Computed values

LiF (space group Fm-3m), +1.6% uniaxial strain along [001], other dimensions held; LDA; strain-induced change in total energy 0.430 meV/atom; uniaxial tensile stress (negative in compression) 2.373 GPa
PbSrNb2O6 (space group P4/mmm), +2.4% biaxial strain in the (001) plane, other dimensions held; r²SCAN (remark: doubtful); strain-induced change in total energy 19.48 meV/atom
Fe2Co2N (space group P4/mmm), ε_biax = -1.2% in the (001) plane; PET-OMat-S (machine-learned potential); strain-induced change in total energy 3.371 meV/atom; mean in-plane stress σ_∥ (positive = tensile) -4.276 GPa
GaSe, 2D slab, strained +2.25% along both in-plane axes; GGA-PBEsol; strain-induced change in total energy 7.907 meV/atom; avg. in-plane σ_2D (tension > 0) 1.905 N/m
SbGaSe2Te (space group C2/m), ε_biax = +2% in the (100) plane; PBE+D3(BJ) (remark: doubtful); strain-induced change in total energy 4.531 meV/atom
GaScO3 (space group R3c), uniaxial strain ∥ [11-20]: -1.6%; GGA-PBE; strain-induced change in total energy 1.877 meV/atom; uniaxial tensile stress (negative in compression) -3.234 GPa
ordered Sb2S1.5Te1.5 (space group C2/m), ε_biax = -2% in the (001) plane; PBE+D3(BJ); strain-induced change in total energy 4.750 meV/atom; mean in-plane stress σ_∥ (positive = tensile) -1.387 GPa
Cd3SSeTe (space group P3m1), +1.5% biaxial strain in the (0001) plane; LDA; strain-induced change in total energy 3.426 meV/atom; mean in-plane stress σ_∥ (positive = tensile) 1.332 GPa
WMo2S6 (space group Cm), +1.5% uniaxial strain along [010], other dimensions held; GFN1-xTB (tight binding); strain-induced change in total energy 2.043 meV/atom; uniaxial tensile stress (negative in compression) 2.447 GPa
cubic NaTaO3, +3% strain along [001], no Poisson relaxation; SevenNet-0+D3(BJ) (machine-learned potential); strain-induced change in total energy 13.96 meV/atom; uniaxial tensile stress (negative in compression) 11.41 GPa
AlN, ε_biax = -0.75% in the (0001) plane; PET-OMAD-S+D3(BJ) (machine-learned potential); strain-induced change in total energy 1.733 meV/atom; mean in-plane stress σ_∥ (positive = tensile) -3.663 GPa
TiWAl6 (space group C2/m), uniaxial strain ∥ [010]: -1.5%; EAM (force field); strain-induced change in total energy 0.582 meV/atom; uniaxial tensile stress (negative in compression) -0.753 GPa